At the optB86b-vdW on r2SCAN geometries level, vacancy-assisted Ir migration in trimolybdenum silicide (space group Pm-3n, #223) (replacing molybdenum, with a molybdenum-site vacancy as its partner) (remark: not checked against measurements; an upper bound; activation energies built on it missed their lab check) shows an E$_m$ along [010] of 2.83 eV, an upper bound on the 3D migration barrier of 2.91 eV and an energy of the highest solute–vacancy exchange transition state above the lowest-energy solute–vacancy pair of 1.99 eV.